1. La2AsN [P21/m]: r2SCAN shear modulus 30 GPa, Young's modulus 78 GPa
2. Sr6Mn2Fe2O13 [Pc, No. 7]: r²SCAN+U volume 13 Å³/atom
3. ordered In0.2Al0.8N(310) slab [Cmc21, No. 36]: r2SCAN surface energy 2.2 J/m2
4. Al3VO6(001) slab [C2, No. 5], alternative termination: r²SCAN+U surface energy 1.8 J/m2
5. HfNiGe [F-43m, No. 216]: r2SCAN bulk modulus 157 GPa
6. NiHf15O32 [P1, No. 1]: r2SCAN density 9.85 g/cm³, energy above competing phases 38 meV/atom, cohesive energy 7.56 eV/atom
7. Sr2Lu4Si9CN16 [Cm, No. 8]: r2SCAN volume 12 Å³/atom
8. Na6Zn3(AsO4)4 [I-43d, No. 220]: r2SCAN magnetic moment 0.0 μB/atom
9. Zr4C3As [P63/mmc, No. 194], rich: C: PBEsol surface energy of the lowest termination of the easiest face at the C-rich limit 2.00 J/m², work function of the lowest termination of the easiest face at the C-rich limit 4.00 eV
10. Zr6SiBr12 [R-3]: r²SCAN+rVV10 magnetic moment 0.0 μB/atom
11. MoOsIr2 [Cmcm]: r2SCAN density 19.41 g/cm³, energy above competing phases -16 meV/atom, cohesive energy 7.31 eV/atom, states at Fermi level 0.46 per eV per atom
12. Na4IrO5 [I4, No. 79]: r2SCAN density 4.93 g/cm³, energy above competing phases 75 meV/atom, cohesive energy 3.96 eV/atom
13. Sr2RuO4 [Pbam]: r2SCAN mean surface energy of the equilibrium shape 0.82 J/m², share of the equilibrium shape on its main form of face 50 %, flatness of the equilibrium shape 1.03, elongation of the equilibrium shape 1.85, sphericity of the equilibrium shape 0.86, formation energy of a 5 nm particle -2.173 eV per atom
14. Sn8W8O33 [P1, No. 1], point defect Vac_O^0, μ_O at the O-rich limit: r²SCAN+U formation energy 3.2 eV
15. Ca2ZnSi2O7 [P-421m, No. 113]: HSE06 calculated least direct gap 6.26 eV
16. RuSeS [P213, No. 198]: r2SCAN density 7.21 g/cm³, energy above competing phases 18 meV/atom, cohesive energy 4.51 eV/atom
17. Eu3IrC4(100) slab [C2/m, No. 12]: r²SCAN+rVV10 work function 2.0 eV
18. RbBa2Sr2Ca2H5S4 [I4/mmm]: HSE06 calculated least direct gap 3.65 eV
19. AgCr2F7 [P-1, No. 2]: HSE06 calculated band gap 3.0 eV
20. ordered GeSe0.5S0.5 [P21/m, No. 11]: optB86b-vdW magnetic moment 0.0 μB/atom
21. CaCdTeO5 [C2, No. 5]: r2SCAN volume 13 Å³/atom
22. YNb3O9 [P21/m]: a learned potential, on a structure that the potential relaxed and DFT didn't volume by a learned potential, on a structure that it relaxed and DFT didn't 11.49 Å³ per atom, formation energy by a learned potential, on a structure that it relaxed and DFT didn't -3.134 eV per atom, energy above rivals by a learned potential, on a structure that it relaxed and DFT didn't 16 meV per atom
23. Ti3Al7 [C2/m, No. 12]: PBEsol magnetic moment 0.0 μB/atom
24. Na2GaIO6 [P21/c, No. 14]: r2SCAN density 5.31 g/cm³, energy above competing phases 27 meV/atom
25. Al2SF4 [P42/n]: r2SCAN volume 12 Å³/atom
26. ScGaS3 [Cmc21], (010) surface: r²SCAN+rVV10 ionization potential 6.9 eV
27. Os2TaAl [Fm-3m, No. 225]: r2SCAN shear modulus 163 GPa, Young's modulus 412 GPa
28. Pd5AlTe [P4/mmm, No. 123]: r2SCAN magnetic moment 0.0 μB/atom
29. α-BaZr(PO4)2: HSE06 calculated least direct gap 6.21 eV
30. FeAl10Mo9O30 [P1, No. 1]: r²SCAN+U calculated band gap with spin-orbit coupling 1.22 eV
31. La5YTi6Sb6O36(100) slab [C2, No. 5]: r2SCAN surface energy 1.2 J/m2
32. Ga5AlO9 [P-3, No. 147]: r²SCAN+rVV10 shear modulus 113 GPa, Young's modulus 294 GPa